First-principles data

compound; space group; system; method; largest shift of a host atom [Å]
FeB-type TiSi; Pnma; neutral H interstitial, 32-atom cell; r²SCAN; 0.074
InSc2YN4; Pmm2; neutral N_i, 32-atom cell; GGA-PBE; 0.655
Ni4LaNaSi2; P-6m2; neutral La_i, 32-atom cell; r²SCAN; 3.895
MgO (magnesium oxide); F-43m; neutral O_i, 32-atom cell; r²SCAN; 0.767
TiO2 (titanium dioxide); P3_121; neutral H_i, 27-atom cell; GGA-PBE; 0.726
ZnSiN2 (zinc silicon nitride); P3m1; neutral Vac_N (next to 1 Si), 36-atom cell; GGA-PBE; 0.269
WHfO5; Pm; neutral W_i, 28-atom cell; GGA-PBEsol; 0.730
Cu4RbS3; P4/mmm; neutral Cu_i, 32-atom cell; GGA-PBEsol; 0.341
WMoB; P3m1; neutral B interstitial, 27-atom cell; GGA-PBEsol; 0.083
Cd5S3Se2; Cm; neutral S_i, 30-atom cell; GGA-PBE; 1.070
t-selenium; -; neutral Se_i, 27-atom cell; GGA-PBEsol; 1.352
TiZrHf2O8; Pm; neutral Zr_i, 24-atom cell; GGA-PBEsol; 0.689